Calculations on amorphous Ni50Ta50 with one Ni atom replaced by Na (averaged over sites) with RPBE on r2SCAN geometries (remark: not checked against measurements; a learned potential made the glass; only 1 site gave a value; sites were chosen for an easy hop of the host's atom) yield a binding energy to a neighboring Ni vacancy (positive = attractive) of 0.02 eV.
Calculations on Y on Ni's site in amorphous Ni50Zr50 (mean over sites) with PBEsol on r2SCAN geometries (remark: not checked against measurements; a learned potential made the glass; only 1 site gave a value; sites were chosen for an easy hop of the host's atom) yield a binding energy to a neighboring Ni vacancy (positive = attractive) of 0.11 eV and a migration barrier into a neighboring Ni vacancy of 0.16 eV.
With r²SCAN, we obtain for La on Ni's site in amorphous Ni50Ta50 (mean over sites) (remark: not checked against measurements; a learned potential made the glass; some hops differ from the host atom's; only 1 site gave a value; sites were chosen for an easy hop of the host's atom) a binding energy to a neighboring Ni vacancy (positive = attractive) of 0.44 eV.